Calculated properties

Calculations on Mn4GeAs3 (space group Pmm2) with DFT (r2SCAN) yield an enthalpy of formation of -0.37 eV atom⁻¹. With DFT (r2SCAN), we obtain for La3RuC3 (space group Cmcm) an enthalpy of formation of -0.24 eV atom⁻¹. Calculations on SrZnF5 (space group C2/c) with DFT (r2SCAN) yield an enthalpy of formation of -2.88 eV atom⁻¹. Calculations on Ag4SiSe4 (space group Cm) with DFT (r2SCAN) yield an enthalpy of formation of -0.22 eV atom⁻¹. With r²SCAN+rVV10, we obtain for Rb3Nb2AsSe11 (space group Cc) an enthalpy of formation of -0.87 eV atom⁻¹. Calculations on UPoO (space group P4/nmm) with r²SCAN+rVV10 yield an enthalpy of formation of -2.25 eV atom⁻¹. With DFT (r2SCAN), we obtain for Li2AgGe (space group R-3m) an enthalpy of formation of -0.32 eV atom⁻¹. With r²SCAN+rVV10, we obtain for BaZrZnAs3 (space group P21/m) an enthalpy of formation of -0.96 eV atom⁻¹. With r²SCAN+rVV10, we obtain for Nd5CuBi3 (space group P63/mcm) an enthalpy of formation of -0.86 eV atom⁻¹. With r²SCAN+rVV10, we obtain for La6ZnN2 (space group I4/mmm) an enthalpy of formation of -0.73 eV atom⁻¹. Calculations on MgTi5O10 (space group P21/m) with r²SCAN+U yield an enthalpy of formation of -3.25 eV atom⁻¹. Calculations on Li4TmY3Te8 (space group R-3m) with r²SCAN+rVV10 yield an enthalpy of formation of -1.52 eV atom⁻¹.